Calculated properties

We ran LDA on the (110) MgZnO₂ surface (#123) (t_film = 12.7 Å) and found that its E_vac − E_VBM is 4.86 eV.